First-principles data

orthorhombic Hg2SiO4 in Fddd, orthorhombic, two-dimensional structure, 2 layers by HSE06@PBE → EA 3.73 eV
Mg2Cd2I5Cl3, two-dimensional structure by HSE06@PBE → EA 3.59 eV
In2PAs in P3m1, (11-20) surface, 8.4 Å film by DFT (PBEsol) → EA 3.96 eV
(110)-oriented InP surface, 6.3 Å film by HSE06@PBE → EA 4.34 eV; vs measured: electron affinity = 4.38 eV (single crystal, (110) face, photoelectric threshold minus gap)